{"formula": "tetragonal SiZrGe₂O₈", "sg": "P-42m", "xc": "PBEsol", "volume per atom [A^3/atom]": 9.8}
{"formula": "tetragonal Sc₂In", "sg": "I4/mmm", "xc": "r2SCAN", "volume per atom [A^3/atom]": 23.4}